Crystal & Case & Functional & Remark & Result \\
\hline
polar orthorhombic (Pca21) Hf0.5Zr0.5O2 with La on 6.25% of the cation sites and Ta on 6.25% of the cation sites & film orientation (001), 0% biaxial strain, Hf14Zr14La2Ta2O64 simulation cell, one quasi-random structure & DFT (r2SCAN) & not checked against measurements & mean strain-clamped static permittivity, electronic plus ionic 25.9; εzz^S (static, z along the film normal) 27.0; mean optical dielectric constant 4.91; κ along the long axis a (static, fixed strain) 22.0; static dielectric constant along b at fixed strain 28.7; low-frequency dielectric constant along [001], the polar axis, at constant strain 27.0 \\
periodic stack of TiO2 and SiO2 (101) layers sharing one rutile lattice & 1 and 1 cation planes in turn, stress-free, space group P21, the ideal rutile cell's axes, single domain at 0 K and fixed strain & DFT-LDA & the same calculation in r2SCAN+rVV10 missed its lab check; the cell is polar, so this may be a frozen ferroelectric's response; undoped rutile TiO2 comes out much too soft & Tr(ε_static)/3 52.2; static dielectric constant perpendicular to the layers 34.2; static k-value in the a direction 64.5; εb(0) 62.9; static permittivity parallel to the c axis 29.2 \\
Ti-doped polar orthorhombic ZrO2 (Pca2₁) with Ti on 6.25% of cation sites & film orientation (001), -1% biaxial strain, Zr30Ti2O64 simulation cell, one quasi-random structure & DFT-LDA & not checked against measurements & mean strain-clamped static permittivity, electronic plus ionic 25.4; εzz^S (static, z along the film normal) 26.7; mean optical dielectric constant 5.64; κ along the long axis a (static, fixed strain) 21.9; static dielectric constant along b at fixed strain 27.6; low-frequency dielectric constant along [001], the polar axis, at constant strain 26.7 \\
tetragonal (P42/nmc) ZrO2 with Si on 6.25% of the cation sites & clamped to the polar phase's (111) plane at -1% biaxial strain, in its own lowest orientation, one quasi-random Zr30Si2O64 cell & r2SCAN+rVV10 & this method missed its lab check; the tetragonal cell is distorted, and is tetragonal only on average; functionals disagree widely & mean strain-clamped static permittivity, electronic plus ionic 65.1; static κ normal to the film at fixed strain, fourfold axis about 55° off the film normal 81.4; smallest principal value of εr^S (static) 19.6; intermediate principal static dielectric constant at constant strain 45.0; highest principal static relative permittivity at constant strain 130.6 \\
LaScO3 perovskite & (001) thin film, +3% in-plane biaxial strain, P21/m, pseudocubic setting with a ≤ b, single domain, clamped cell, 0 K & DFT-LDA & not checked against measurements & Tr(ε_static)/3 37.0; static relative permittivity along the film normal 27.6; static k-value in the a direction 40.8; εb(0) 42.7; static permittivity parallel to the c axis 27.6 \\
anatase-phase TiO2 with 1 Ti replaced by Sc and 1 O replaced by F in a cell of 8 formula units & lowest arrangement found, stress-free, space group Cmm2, the ideal anatase cell's axes a ≤ b, single domain at 0 K and fixed strain & DFT (PBEsol) & the same calculation in r2SCAN+rVV10 missed its lab check & Tr(ε_static)/3 51.0; static k-value in the a direction 51.9; εb(0) 76.3; static permittivity parallel to the c axis 24.7 \\
P21/c monoclinic ZrO2 with 3.12% Al and 3.12% Y cation-site substitution and 1.56% compensating O-site vacancies & 0 GPa, Zr30AlYO63 quasirandom supercell, single configuration & hybrid DFT (HSE06) & - & mean strain-clamped static permittivity, electronic plus ionic 19.3; smallest principal value of εr^S (static) 16.7; intermediate principal static dielectric constant at constant strain 20.1; highest principal static relative permittivity at constant strain 21.0 \\
Sr-doped m-Hf0.75Zr0.25O2 (P21/c), 6.25 cat% Sr, with 3.12% compensating O vacancies & 0 GPa, Hf23Zr7Sr2O62 quasirandom supercell, single configuration & DFT (PBEsol) & - & mean strain-clamped static permittivity, electronic plus ionic 18.9; smallest principal value of εr^S (static) 15.9; intermediate principal static dielectric constant at constant strain 20.1; highest principal static relative permittivity at constant strain 20.9 \\
polar orthorhombic (Pca21) HfO2 with In on 12.5% of the cation sites and Ta on 12.5% of the cation sites & 0 GPa, Hf24In4Ta4O64 quasirandom supercell, single configuration & hybrid DFT (HSE06) & - & mean strain-clamped static permittivity, electronic plus ionic 22.2; κ along the long axis a (static, fixed strain) 19.2; static dielectric constant along b at fixed strain 24.2; low-frequency dielectric constant along [001], the polar axis, at constant strain 23.1 \\
monoclinic (P21/c) Hf0.5Zr0.5O2 with Sc on 12.5% of the cation sites and compensating vacancies on 3.12% of the O sites & clamped to the polar phase's (001) plane at 0% biaxial strain, in its own lowest orientation, one quasi-random Hf14Zr14Sc4O62 cell & DFT (PBEsol) & not checked against measurements & mean strain-clamped static permittivity, electronic plus ionic 18.6; static εzz at fixed strain, z along the film normal, the long axis along z and the twofold axis normal to z 16.3; mean optical dielectric constant 5.04; smallest principal value of εr^S (static) 15.9; intermediate principal static dielectric constant at constant strain 19.8; highest principal static relative permittivity at constant strain 20.0 \\
monoclinic HfO2, space group P21/c, with Sn substituted on 6.25% of the cation sublattice & epitaxial constraint: polar phase (111), biaxial strain -2%, orientation of lowest energy for this phase, 1 SQS, Hf30Sn2O64 & DFT (PBEsol) & not checked against measurements; the monoclinic phase is strongly distorted & mean strain-clamped static permittivity, electronic plus ionic 20.5; low-frequency clamped dielectric constant normal to the film, long axis at about 55° and twofold axis at about 55° to the normal, normal within its acute angle 19.9; mean optical dielectric constant 4.93; smallest principal value of εr^S (static) 14.9; intermediate principal static dielectric constant at constant strain 20.1; highest principal static relative permittivity at constant strain 26.6 \\
monoclinic ZrO2, space group P21/c, with Ti substituted on 37.5% of the cation sublattice & 0 GPa, Zr20Ti12O64 quasirandom supercell, single configuration & r2SCAN+rVV10 & - & mean strain-clamped static permittivity, electronic plus ionic 27.3; smallest principal value of εr^S (static) 18.5; intermediate principal static dielectric constant at constant strain 26.0; highest principal static relative permittivity at constant strain 37.4 \\